Task: estimate the r2SCAN on r2SCAN+rVV10 geometries result for the reaction Si-O + H2O → Si-OH + H-O of one molecule with one Si-O bond in densified amorphous SiO2 (at one 1.65 Å bond picked for a low transition state, with the attacked Si bonded to 4 O, and the leaving O to 2 Si at an angle of 123° to the bond) (remark: barely checked against measurements; the glass is a bond-switching model; probably about 0.2 eV too low, to judge by coupled cluster on molecules).
Answer: energy of the transition state with respect to the separated reactants (free molecule and glass) 0.23 eV and activation energy relative to the molecule's lowest-energy state next to the bond 0.51 eV